Simulation summary

Within SevenNet-0 (machine-learned potential), La2CN2O2 [P-3m1] is found to have a Voigt–Reuss–Hill shear modulus of 20.63 GPa, an isotropic Young's modulus in the Voigt–Reuss–Hill (VRH) scheme of 57.94 GPa, a c11 of 145.3 GPa, a c12 of 75.02 GPa, a c13 of 76.10 GPa and a c33 of 166.9 GPa. Within GGA-PBEsol, SrCu2SiSe2Te2 [C2] is found to have a Voigt–Reuss–Hill shear modulus of 17.68 GPa, an isotropic Young's modulus in the Voigt–Reuss–Hill (VRH) scheme of 45.25 GPa, a ν (Hill average) of 0.280, a speed of sound (longitudinal, polycrystalline) of 3.245 km/s and an isotropic aggregate VS of 1.794 km/s.